Computed values

r²SCAN gives the (112̄0) face of BaTiF₆ (barium hexafluorotitanate) (R3̄m, #166) (3.7 Å film) an E_vac − E_VBM of 9.37 eV.
r²SCAN predicts that the (112̄0) SrKSb surface (P6₃/mmc, #194) (11.5 Å film) has an E_vac − E_VBM of 2.86 eV.
GGA-PBEsol predicts that the (100) Sn₂Ge₃SeTe₄ surface (Imm2, #44) (4.2 Å film) has an E_vac − E_VBM of 4.31 eV.
TM gives the (010) SnPbSSe surface (P2₁/m, #11) (4.2 Å film) an E_vac − E_VBM of 4.79 eV.
HSE gives the (001) Ca₂PN₃ surface (Cmce, #64) (11.2 Å film) an E_vac − E_VBM of 4.70 eV.
HSE predicts that the (001) ZnBaCl₄ surface (Pbcn, #60) (3.4 Å film) has an E_vac − E_VBM of 8.23 eV.
rVV10 gives a 2D slab of ordered In₀.₅Al₀.₅Cl₃ (C2, #5) (2 layers) an E_vac − E_VBM of 7.99 eV.
HSE predicts that the (001) surface of Sr3Si2As4 (C2/c) (12.4 Å film) has an E_vac − E_VBM of 4.51 eV.
DFT-LDA predicts that the (100) ordered HgSe₀.₅Te₀.₅ surface (Pmn2₁, #31) (9.0 Å film) has an E_vac − E_VBM of 5.35 eV.
HSE predicts that the (001) NbNa₃Se₄ surface (I4̄3m, #217) (14.7 Å film) has an E_vac − E_VBM of 6.30 eV.
HLE17 gives the (010) surface of BaAgSbSe3 (P21/m) (4.2 Å film) an E_vac − E_VBM of 5.81 eV.
r²SCAN predicts that the (100) surface of Cu2GaAsSe4 (I-42m) (5.7 Å film) has an E_vac − E_VBM of 5.98 eV.
HISS gives the (010) CoAuK₂O₄ surface (Amm2, #38) (11.1 Å film) an E_vac − E_VBM of 5.48 eV.
DFT-LDA gives the (100) surface of SrLaAgSe3 (P21/m) (15.3 Å film) an E_vac − E_VBM of 5.30 eV.
HLE17 predicts that the (010) Al₂InSb₃ surface (Cc, #9) (6.7 Å film) has an E_vac − E_VBM of 5.91 eV.
HSE gives the (11-20) surface of LiSnBr3 (R3c) (7.2 Å film) an E_vac − E_VBM of 6.67 eV.
HSE03 predicts that a sheet of Mg2NiBr6 (C2/m) (1 layer) has an E_vac − E_VBM of 7.60 eV.
HSE gives the (100) ordered PbSe₀.₅Te₀.₅ surface (Pmn2₁, #31) (11.1 Å film) an E_vac − E_VBM of 4.89 eV.
WC gives the (110) La₂MgO₄ surface (Cmce, #64) (7.5 Å film) an E_vac − E_VBM of 4.45 eV.
r²SCAN gives a neutral oxygen vacancy in a sheet of LaOAt (24-atom cell) an E_vac − E_VBM of 3.84 eV.
optB88-vdW gives the (001) AuCsSe₂S surface (C2/c, #15) (3.5 Å film) an E_vac − E_VBM of 4.88 eV.
N12-SX gives the (110) ordered Cd₀.₅Zn₀.₅S surface (Pmn2₁, #31) (6.8 Å film) an E_vac − E_VBM of 6.46 eV.
HISS gives a neutral scandium vacancy (next to 2 I and 4 S) in a sheet of Sc₂S₂BrI (36-atom cell) (remark: doubtful) an E_vac − E_VBM of 7.26 eV.
vdW-DF3-opt2 predicts that the (100) ordered PbSe₀.₇₅Te₀.₂₅ surface (P2₁/m, #11) (10.1 Å film) (remark: doubtful: the cells may differ in a second way, such as a distortion that only some of them made, so their differences needn't come from the stated change) has an E_vac − E_VBM of 4.78 eV.